Computed values

Calculations on orthorhombic PbSnTe3Zn [Imm2] with DFT-r2SCAN yield a ΔHf of -0.29 eV/atom. With PET-OMat-S (machine-learned potential), we obtain for tetragonal Al3As8GaIn4 [P-4m2] a ΔHf of -0.32 eV/atom. Calculations on RbCdIrBr5Cl [P1] with DFT-PBEsol yield a ΔHf of -0.97 eV/atom. Calculations on R-phase bismuth ferrite with SCAN+rVV10 yield a ΔHf of -1.50 eV/atom. With rSCAN, we obtain for CaF2-type chromium dioxide (remark: doubtful: it includes the strain energy of another functional's geometry) a ΔHf of -1.92 eV/atom. Experimentally, CrO2 (P42/mnm) has a formation enthalpy of -598 kJ/mol, or -2.066 eV/atom (298 K). With RPA@r2SCAN, we obtain for cubic GaOSc3 [Pm-3m] a ΔHf of -1.56 eV/atom. Calculations on monoclinic SSeSn [Cc] with DFT-PBEsol yield a ΔHf of -0.29 eV/atom. Calculations on Ca2MoInN [P4/mmm] with DFT-HSE06 yield a ΔHf of -0.34 eV/atom. Calculations on monoclinic Cd2Nb2S7 [C2/m] with DFT-HSE06 yield a ΔHf of -0.73 eV/atom. With DFT-PBEsol, we obtain for triclinic AlHgSeTe3Tl [P1] a ΔHf of -0.26 eV/atom. With DFT-r2SCAN, we obtain for InGeO3 [P-31m] a ΔHf of -1.67 eV/atom. With vdW-DF-cx, we obtain for trigonal Ag2Rh3Sb [P-3m1] (remark: doubtful: it includes the strain energy of another functional's geometry) a ΔHf of -0.04 eV/atom. With r2SCAN-L, we obtain for tetragonal Al3Cu2Rh [P4/mmm] a ΔHf of -0.48 eV/atom. With DFT (LDA), we obtain for Li4CaN2 [R-3m] a ΔHf of -0.64 eV/atom. Calculations on rhombohedral Na2O6SiTe [R3] with SevenNet-0 (machine-learned potential) yield a ΔHf of -1.84 eV/atom. Calculations on La6BiS12 [R-3] with BEEF-vdW (remark: doubtful: it includes the strain energy of another functional's geometry) yield a ΔHf of -1.78 eV/atom. With PET-OMAD-S (machine-learned potential), we obtain for ScPd2Zn2 [P-3m1] a ΔHf of -0.54 eV/atom. Calculations on triclinic Al2SeTe3Zn [P1] with SG4 yield a ΔHf of -0.44 eV/atom. Calculations on monoclinic Cu2HgSSeSnTe2 [Cm] with PET-OMat-S (machine-learned potential) yield a ΔHf of -0.20 eV/atom. Calculations on tetragonal Ba3O6Tl2 [I4/mmm] with rSCAN (remark: doubtful: it includes the strain energy of another functional's geometry) yield a ΔHf of -1.99 eV/atom. Calculations on orthorhombic N3ScY2 [Immm] with DFT (LDA) (remark: doubtful: it includes the strain energy of another functional's geometry) yield a ΔHf of -2.10 eV/atom. With DFT-HSE06, we obtain for tetragonal AlNi6Zr [P4/mmm] a ΔHf of -0.42 eV/atom. Calculations on monoclinic AgHg2S2Se2Tl [Cm] with DFT-HSE06 yield a ΔHf of -0.24 eV/atom. With MACE-MPA-0 (machine-learned potential), we obtain for cubic CsN2P [Fd-3m] a ΔHf of -0.36 eV/atom.